DFT results

Ti4RuPd in #123, under biaxial strain of -1% in the (001) plane / PET-MAD-S 1.6 (machine-learned potential) (remark: without LO-TO splitting) / highest zone-center phonon: 316 cm⁻¹
ZrNbMo in #107 / PBEsol+DMFT / largest lasting moment of a d shell in the paramagnet: 0.152 μB / largest instantaneous moment of a d shell: 1.747 μB / mass enhancement of the quasiparticles: 1.089
ordered Pd4Te0.5S0.5 in #81, (001) biaxial strain, ε∥ = -2.4%, ε⊥ = 0 / PBEsol / density of states within about 0.2 eV of the Fermi level: 0.427 states/eV per atom / energy relative to the unstrained cell: 21.80 meV/atom / mean in-plane stress, positive in tension: -10.01 GPa
LiInS2 in Pmn21 / r2SCAN / formation energy: -1.1 eV per atom
SbSeCl in #12, under biaxial strain of +1% in the (100) plane / PET-MAD-S 1.6+D3(BJ) (machine-learned potential) / volume: 28 Å³ per atom
BaTeBr in #71 / optPBE-vdW / computed band gap: 0.3 eV
Au2Ag3 in C2/m / MACE-MPA-0 (machine-learned potential) / lowest optical phonon at the zone centre (negative if imaginary): 69.95 cm⁻¹
Pd2AgAu in P2/m / HISS / lowest optical phonon at the zone centre (negative if imaginary): 77.01 cm⁻¹
NaPrSe2 in R-3m / PBEsol+SOC / density of states within about 0.2 eV of the Fermi level: 1.738 states/eV per atom / largest spin moment on one atom: 1.883 μB / largest orbital moment on one atom, in size: 1.801 μB
C2Si3 in Cm / r2SCAN (remark: without LO-TO splitting) / highest zone-center phonon: 990 cm⁻¹
ordered Cd0.625Hg0.125Zn0.25Se in #156 / PBEsol / elastic constant C33: 94.42 GPa / elastic constant C44: 13.95 GPa / Poisson's ratio (Hill average): 0.361 / longitudinal speed of sound in a polycrystal: 3.575 km/s / transverse speed of sound in a polycrystal: 1.666 km/s / elastic Debye temperature: 186.7 K
Be2CuGaTe4 in I-42m / LDA / hole mass (harmonic mean over directions): 0.228 m_e / shear modulus (Hill average): 34.69 GPa / Young's modulus (Hill average): 87.91 GPa / elastic constant C11: 94.59 GPa / elastic constant C12: 46.90 GPa
TiRhCo2 in #139, at p = 4.5 GPa / PBEsol+DMFT / largest lasting moment of a d shell in the paramagnet: 0.370 μB / largest instantaneous moment of a d shell: 1.600 μB / mass enhancement of the quasiparticles: 1.535
As4O7 in P-1 / MACE-MPA-0+D3(BJ) (machine-learned potential) / shear modulus (Hill average): 25.83 GPa / Young's modulus (Hill average): 62.01 GPa / Poisson's ratio (Hill average): 0.200 / longitudinal speed of sound in a polycrystal: 3.881 km/s / transverse speed of sound in a polycrystal: 2.376 km/s / elastic Debye temperature: 327.4 K
MoRuAg in #107 / RPA@r2SCAN / formation energy: 0.4 eV per atom
Ba2Zn2SiAl in P-6m2 / PBEsol / volume: 27 Å³ per atom
ordered InP0.5Sb0.5 in #160, at p = 3 GPa / HSE06 / density of states within about 0.2 eV of the Fermi level: 0.014 states/eV per atom
SrCuAs in P-6m2 / PBEsol / density of states within about 0.4 eV of the Fermi level: 0.249 states/eV per atom
RuGe in #191 / HSE06 / lowest optical phonon at the zone centre (negative if imaginary): -177.8 cm⁻¹
ordered Ga0.4Al0.6Sb in #44 / r2SCAN / volume: 29 Å³ per atom
Mg5Ag3 in #65 / r2SCAN / density of states within about 0.2 eV of the Fermi level: 0.266 states/eV per atom
PtZnSi in #216 / SG4 / lowest optical phonon at the zone centre (negative if imaginary): 196.6 cm⁻¹
TaW2C2 in #71 / HSE12s+SOC / volume: 12 Å³ per atom
CdAl4As4Te in #160 / r2SCAN / hole mass (harmonic mean over directions): 0.390 m_e